an As dangling bond (backed by one As, one Ga and one In) with added SH near the interface of Al2O3 on As-terminated In0.5Ga0.5As(001), 0.9 Å into the In0.5Ga0.5As from interface 1, the upper As-terminated (001) face of In0.5Ga0.5As against Al2O3
functional: DFT-r2SCAN
remark: one site in one model; the site was built around H, so may be tight; a lower structure may be missing; the passivant doesn't stay bonded at the defect; the defect moves or rebonds away from this site; not checked against measurements
E$_B$ vs. free SH radical, positive if bound, constant charge -1: 1.63 eV

Si dangling bond (backed by three O) with added SH near the interface of SiO2 on Si0.5Ge0.5(001) strained to Si, 3.2 Å into the amorphous SiO2 from interface 2
functional: HISS
remark: one site in one model; the site was built around H, so may be tight; a lower structure may be missing; its depth differs with its charge; not checked against measurements
E$_B$ vs. free SH radical, positive if bound, constant charge 0: 4.02 eV
binding energy (positive if bound) relative to a free SH radical, Fermi level at the VBM of Si$_{0.5}$Ge$_{0.5}$: 4.02 eV
binding energy (positive if bound) relative to a free SH radical, Fermi level at mid-gap of Si$_{0.5}$Ge$_{0.5}$: 4.02 eV
E$_b$ (positive = bound) vs. free SH radical, E$_F$ = E$_{CBM}$ of Si$_{0.5}$Ge$_{0.5}$: 4.02 eV

near-interface Ga dangling bond (3 × N back bonds) with SH added, SiO$_2$ on polar Al$_{0.25}$Ga$_{0.75}$N faces, 0.6 Å into the Al0.25Ga0.75N from interface 1, the metal face, (0001), of Al0.25Ga0.75N against SiO2
functional: HISS
remark: one site in one model; the site was built around H, so may be tight; a lower structure may be missing; the passivant also bonds to other atoms; the passivant doesn't stay bonded at the defect; the defect moves or rebonds away from this site; its depth differs with its charge; not checked against measurements
E$_B$ vs. free SH radical, positive if bound, constant charge +1: 0.82 eV

Si dangling bond (backed by three Si) with added SH near the interface of SiO2 on Si0.75Ge0.25(001) strained to Si, 0.8 Å into the Si0.75Ge0.25 from interface 2
functional: HISS
remark: one site in one model; the site was built around H, so may be tight; a lower structure may be missing; its depth differs with its charge; not checked against measurements
E$_B$ vs. free SH radical, positive if bound, constant charge 0: 2.40 eV
binding energy (positive if bound) relative to a free SH radical, Fermi level at the VBM of Si$_{0.75}$Ge$_{0.25}$: 2.40 eV
binding energy (positive if bound) relative to a free SH radical, Fermi level at mid-gap of Si$_{0.75}$Ge$_{0.25}$: 2.40 eV
E$_b$ (positive = bound) vs. free SH radical, E$_F$ = E$_{CBM}$ of Si$_{0.75}$Ge$_{0.25}$: 2.23 eV

Si_2O≡Si• dangling bond with added SH, near the Al$_2$O$_3$/Si(001) interface, 0.6 Å into the Si from interface 2, the lower (001) face of Si against Al2O3
functional: DFT-r2SCAN
remark: one site in one model; the site was built around H, so may be tight; a lower structure may be missing; the passivant also bonds to other atoms; not checked against measurements
E$_B$ vs. free SH radical, positive if bound, constant charge 0: 3.54 eV
binding energy (bound if positive) w.r.t. the free SH radical, p-type limit with E$_F$ at the VBM of Si: 3.54 eV
E$_b$ relative to an isolated SH radical (positive if bound), E$_F$ at midgap of Si: 3.44 eV
binding energy (positive if bound) relative to a free SH radical, Fermi level at the CBM of Si: 3.07 eV

Ga dangling bond (backed by three N) with added SH near the interface of Al2SiO5 on GaN(0001), 0.8 Å into the GaN from interface 1, the Ga face, (0001), of GaN against Al2SiO5
functional: DFT-HSE06
remark: one site in one model; the site was built around H, so may be tight; a lower structure may be missing; the passivant also bonds to other atoms; includes a wider rearrangement of the stack; its depth differs with its charge; not checked against measurements
binding energy (positive if bound) relative to a free SH radical, Fermi level at the VBM of GaN: 1.78 eV
binding energy (positive if bound) relative to a free SH radical, Fermi level at mid-gap of GaN: 0.17 eV